First-principles data

## rhombohedral GeTe, O at the Te position (O_Te)
HSE06 results
nearest-neighbor O-Ge distance (charge state -4): 1.92 Å
O dopant offset from the lattice site at q = -4: 1.33 Å